Computed values

Formula	Space group	System	Method	Remark	min. optical phonon freq. at Γ (imag. as negative) [cm⁻¹]
trigonal GaBNP	No. 156	at 5 GPa	WC	-	150.8
chalcopyrite CuGaSe2	-	+1% uniaxial strain along [110], other dimensions held	MACE-MPA-0 (machine-learned potential)	-	64.66
hexagonal NbSiC2	No. 186	-	SevenNet-l3i5 (machine-learned potential)	-	64.51
t-Te	-	-2.4% biaxial strain in the (0001) plane	PET-OMat-S+D3(BJ) (machine-learned potential)	-	75.29
orthorhombic ordered Ge0.125Si0.875	No. 38	-	PET-OMat-S (machine-learned potential)	-	89.65
trigonal SrAl2Si2	No. 164	+1% uniaxial strain along [0001]	DFT-PBEsol	-	107.0
trigonal Pb2HgS2Te	No. 156	-	DFT-PBEsol	-	27.93
rhombohedral GeSnSeTe	No. 160	-	PET-OMat-S (machine-learned potential)	-	51.72
tetragonal Si3GeSn2	No. 119	at 1 GPa	SevenNet-l3i5 (machine-learned potential)	-	75.30
trigonal Nb3VC2	No. 156	+3% shear strain between [1-100] and [11-20]	MACE-MPA-0 (machine-learned potential)	-	60.38
rhombohedral Mg2ZrSiO6	No. 146	-	rigid-ion Morse (force field)	-	196.7
tetragonal CdMnSe2	No. 141	-	SevenNet-0 (machine-learned potential)	-	44.52
tetragonal ordered Sc0.75Al0.25N	No. 123	+2.4% uniaxial strain along [110], other dimensions held	DFT-PBEsol	doubtful	-172.0
α-PbO	-	-	PBE+D3(BJ)	-	81.40
4H-SiC	No. 186	-	PBEsol+D3(BJ)	-	188.0
SnSiC2	P3m1	-	PET-MAD-S 1.6 (machine-learned potential)	-	180.8
fluorite-type CoSi2	Fm-3m	-1.6% biaxial strain in the (001) plane	vdW-DF2	-	268.0
tetragonal Al2O2Se	No. 139	-	DFT (LDA)	-	-95.03
rhombohedral GeTe	-	-	DFT-PBEsol	-	77.69
CoAl2	P-3m1	at 8 GPa	EAM (force field)	-	192.8
Ir2Pd	I4/mmm	-4.5% uniaxial strain along [001]	DFT-PBE	-	135.7
Tl2ClI	-	sheet, +6% biaxial strain in its plane	DFT (LDA)	-	-57.19
wurtzite GaAs	P63mc	+3.6% uniaxial strain along [0001]	MS2	-	59.81
cubic LiPdGa2	No. 225	at 10 GPa	PET-OMat-S (machine-learned potential)	-	173.0